AM05+U gives an iridium substitutional on cobalt (Ir_Co) in Co2Rb2RhS4 (space group Fmmm, No. 69) (on 1 of 8 sublattice sites) a total spin moment m_s of the cell of 11.93 Bohr magnetons and a highest spin moment of any atom of 1.442 Bohr magnetons.
r2SCAN+D3(BJ) predicts that a neutral nitrogen vacancy (V_N) (next to 1 Si) in Mg2N4SiSn (space group P2221, No. 17) (32-atom supercell) has a total spin moment m_s of the cell of 1 Bohr magnetons and a highest spin moment of any atom of 0.100 Bohr magnetons.
DFT-r2SCAN predicts that a molybdenum substitutional on aluminum (Mo_Al) in AlO4W (space group C2/m, No. 12) (on 1 of 8 sublattice sites) has a total spin moment m_s of the cell of 3 Bohr magnetons and a highest spin moment of any atom of 1.676 Bohr magnetons.
DFT-PBEsol predicts that a rhodium substitutional on magnesium (Rh_Mg) in orthorhombic MgN2Si (space group Pna21, No. 33) (on 1 of 8 sublattice sites) has a total spin moment m_s of the cell of 1 Bohr magnetons and a highest spin moment of any atom of 0.524 Bohr magnetons.
Hartree-Fock predicts that a neutral sulfur vacancy (V_S) (site 2 of 2) in La2S3 (space group C2/m, No. 12) (30-atom supercell) (remark: doubtful) has a total spin moment m_s of the cell of 2 Bohr magnetons.
DFT-r2SCAN gives a tungsten substitutional on indium (W_In) in In2O7Si2 (space group C2/m, No. 12) (on 1 of 6 sublattice sites) a total spin moment m_s of the cell of 3 Bohr magnetons.
DFT (LDA) gives a copper substitutional on manganese (Cu_Mn) in Br6GeMn2 (space group C2/m, No. 12) (on 1 of 8 sublattice sites) (remark: doubtful: the moment doesn't fit the electron count, so bands are partly filled on this k-mesh) a total spin moment m_s of the cell of 35.81 Bohr magnetons and a highest spin moment of any atom of 4.755 Bohr magnetons.
mBJ predicts that a gallium substitutional on magnesium (Ga_Mg) in B1 MgO (on 1 of 16 sublattice sites) has a total spin moment m_s of the cell of 1 Bohr magnetons and a highest spin moment of any atom of 0.470 Bohr magnetons.
DFT-r2SCAN gives a vanadium substitutional on copper in Cu2GeO4 (space group Fddd, No. 70) (on 1 of 8 sublattice sites) (remark: doubtful: the moment doesn't fit the electron count, so bands are partly filled on this k-mesh) a total spin moment m_s of the cell of 1.485 Bohr magnetons and a highest spin moment of any atom of 1.621 Bohr magnetons.
DFT-PBEsol predicts that As substituting for S in GdSF (space group P4/nmm) (1 in 8) (remark: doubtful) has a total spin moment m_s of the cell of 56.56 Bohr magnetons and a highest spin moment of any atom of 6.916 Bohr magnetons.
DFT-r2SCAN predicts that a neutral aluminum vacancy (V_Al) in AlGaN2 (space group P4/nmm, No. 129) (32-atom supercell) has a total spin moment m_s of the cell of 2.978 Bohr magnetons and a highest spin moment of any atom of 0.485 Bohr magnetons.
rVV10 predicts that a sodium substitutional on molybdenum (Na_Mo) in molybdenite (MoS2) (space group P63/mmc, No. 194) (on 1 of 18 sublattice sites) (remark: doubtful: the moment doesn't fit the electron count, so bands are partly filled on this k-mesh) has a total spin moment m_s of the cell of 1.112 Bohr magnetons and a highest spin moment of any atom of 0.125 Bohr magnetons.
optB88-vdW gives Nb substituting for Y in YScO3 (space group Pnma) (12.5% Nb) a total spin moment m_s of the cell of 1.998 Bohr magnetons and a highest spin moment of any atom of 1.493 Bohr magnetons.
DFT-HSE06 predicts that a neutral manganese vacancy (V_Mn) in CsF4Mn (space group P4/n, No. 85) (24-atom supercell) has a total spin moment m_s of the cell of 11 Bohr magnetons and a highest spin moment of any atom of 3.404 Bohr magnetons.
DFT-r2SCAN predicts that a neutral zirconium vacancy (V_Zr) in K2PtCl6-type Cl6Rb2Zr (36-atom supercell) has a total spin moment m_s of the cell of 4 Bohr magnetons and a highest spin moment of any atom of 0.624 Bohr magnetons.
WC predicts that Ga substituting for Si in AgAlSiO4 (space group I-4) (1 in 5) has a total spin moment m_s of the cell of 0.999 Bohr magnetons and a highest spin moment of any atom of 0.104 Bohr magnetons.